compound; symmetry; functional; static dielectric constant
CdZnGe2O6; R3; GGA-PBE; 18.7